HSE06 predicts that a nitrogen dangling bond with three Ga neighbours plus an added F atom, near the interface of SiO2 grown on the polar faces of GaN (1.0 Å inside GaN from interface 2, SiO2/GaN on the (000-1) N face) (remark: one site in one model; the passivant doesn't stay bonded at the defect; the defect moves or rebonds away from this site; this method missed its lab check) has an isotropic N-14 hyperfine coupling constant of the atom with the largest spin density, charge state -1 of 35.6 MHz. HSE06+D3(BJ) predicts that an O vacancy with added NH near the interface of amorphous HfO2 on monolayer WS2 (1.1 Å into the amorphous HfO2 from interface 1) (remark: one site in one model; this method missed its lab check) has an isotropic N-14 hyperfine coupling constant of the atom with the largest spin density, charge state +1 of 31.8 MHz. HSE06 gives aluminum vacancy near the interface of (0001)-oriented Al0.25Ga0.75N with Al2O3 (Al0.25Ga0.75N side of interface 1, the Ga-face (0001) of Al0.25Ga0.75N facing Al2O3, 6.0 Å in, 4 N neighbours) (remark: one site in one model; this method missed its lab check) an isotropic N-14 hyperfine coupling constant of the atom with the largest spin density, charge state 0 of 11.6 MHz. HSE06 predicts that O-deficient site (V_O) with added N close to the a-HfO2/a-InGaZn4O7 interface (0.2 Å into the a-HfO2 from interface 1) (remark: one site in one model; this method missed its lab check) has an isotropic N-14 hyperfine coupling constant of the atom with the largest spin density, charge state +2 of 25.0 MHz. HSE06 gives a Ga DB (3 N back-bonds) with Mg on the Ga site, SiO2 on polar Al0.25Ga0.75N, near-interface (0.6 Å inside Al0.25Ga0.75N from interface 1, where its (0001) metal face meets SiO2) (remark: one site in one model; this method missed its lab check) an isotropic N-14 hyperfine coupling constant of the atom with the largest spin density, charge state +1 of 32.1 MHz. HSE06 predicts that the (V_O + N) complex near the SiO2/4H-SiC interface, polar faces (0.9 Å deep in amorphous SiO2 measured from interface 1, SiO2 on the (0001) Si face of 4H-SiC) (remark: one site in one model; its rebonding leaves an atom further out short of a bond; this method missed its lab check) has an isotropic N-14 hyperfine coupling constant of the atom with the largest spin density, charge state +2 of 22.5 MHz. HSE06 gives nitrogen on the oxygen site near the interface of a-SiO2 on a-InGaZnO4 (a-InGaZnO4 side, 2.5 Å from interface 1, local coordination 1 Ga + 1 In + 1 Zn) (remark: one site in one model; this method missed its lab check) an isotropic N-14 hyperfine coupling constant of the atom with the largest spin density, charge state 0 of 29.5 MHz. HSE06 predicts that gallium vacancy near the heterointerface of pseudomorphic Al0.5Ga0.5N grown on GaN(0001) (GaN side of interface 1, the Ga-face (0001) of GaN facing Al0.5Ga0.5N, 6.2 Å in, 4 N neighbours) (remark: one site in one model; this method missed its lab check) has an isotropic N-14 hyperfine coupling constant of the atom with the largest spin density, charge state -1 of 18.8 MHz. HSE06 gives an O vacancy with added N near the interface of amorphous La2O3 on amorphous SiO2 (1.8 Å into the amorphous La2O3 from interface 1) (remark: one site in one model; the passivant doesn't stay bonded at the defect; its depth differs with its charge; this method missed its lab check) an isotropic N-14 hyperfine coupling constant of the atom with the largest spin density, charge state +4 of 32.2 MHz. HSE06 predicts that an Al vacancy near the interface of pseudomorphic Al0.25Ga0.75N on GaN(0001) (6.1 Å into the Al0.25Ga0.75N from interface 2, the N face, (000-1), of GaN against Al0.25Ga0.75N, at a site bonded to 4 N) (remark: one site in one model; the defect moves or rebonds away from this site; this method missed its lab check) has an isotropic N-14 hyperfine coupling constant of the atom with the largest spin density, charge state +4 of 33.4 MHz. HSE06 gives Ga-on-Al substitution close to the Al2O3/GaN(0001) heterointerface (1.1 Å into amorphous Al2O3 from interface 2 (N face, (000-1), of GaN), site bonded to 1 N + 4 O) (remark: one site in one model; this method missed its lab check) an isotropic N-14 hyperfine coupling constant of the atom with the largest spin density, charge state +1 of 29.3 MHz. HSE06 predicts that an O vacancy with 2 N in place of 2 O beside it near the interface of amorphous Al2O3 on β-Ga2O3(-201) (1.1 Å into the a-Al2O3 from interface 1) (remark: one site in one model; involves a charge at which two N have bonded as N2 or its anion; the defect moves or rebonds away from this site; this method missed its lab check) has an isotropic N-14 hyperfine coupling constant of the atom with the largest spin density, charge state +3 of 33.1 MHz.